According to DFT-PBEsol, the band of the C-H stretch of CH bonded to two O (one mode per cell) at the reacting site after the step O-HfCl3* + HCOOH → O-HfCl2(O2CH)* + HCl (earlier: HfCl4 binds at O-H and loses Cl as HCl) on α-cristobalite SiO2(101) with 4.9 single silanols per nm² (1.6 nm² cell) (remark: such values missed their lab check in r2SCAN+rVV10; another conformer than in r2SCAN+rVV10; the product may have lower forms) has a harmonic wavenumber of 2993 cm⁻¹.